Calculated properties

BaLa<sub>2</sub>In<sub>2</sub>O<sub>7</sub> (space group P4<sub>2</sub>/mnm), substitutional magnesium impurity at the lanthanum site, in the growth limit that most favours this defect by r2SCAN with HSE06 band edges (remark: further charges may be stable) => E<sub>f</sub>(q = +1, E<sub>F</sub> = E<sub>VBM</sub>) 2.77 eV, E<sub>f</sub>(q = 0, E<sub>F</sub> = E<sub>VBM</sub>) 2.30 eV, E<sub>f</sub>(q = -1, E<sub>F</sub> = E<sub>VBM</sub>) 2.94 eV
ordered Ga<sub>0.75</sub>Al<sub>0.25</sub>Sb (space group P-43m), interstitial antimony, in the growth limit that most favours this defect by r2SCAN+rVV10 with HSE06 band edges => E<sub>f</sub>(q = -3, E<sub>F</sub> = E<sub>VBM</sub>) 6.29 eV
CaMgOS (space group Pca21), (010) surface, ending in CaS over MgO, from the bulk band edges by r2SCAN => valence band maximum below the vacuum level 5.4 eV
(11-1)-oriented FeP<sub>3</sub>O<sub>11</sub> surface (space group C2/c), O termination above a half-occupied layer of O, O, P, a half-occupied layer of O, O, O and P by r2SCAN+U => magnetization integrated within the sphere around each topmost Fe atom 4.00 μB